Calculated properties

[DFT-HSE06] (10-11) rhombohedral RuNi2Cu2 surface (R-3m), 8.8-Å-thick slab (remark: doubtful: it includes the strain energy of another functional's geometry): surface energy = 2.19 J/m²
[HISS] (010) monoclinic ScZr5N6 surface (C2/m), 4.8-Å-thick slab (remark: doubtful: it includes the strain energy of another functional's geometry): surface energy = 3.35 J/m²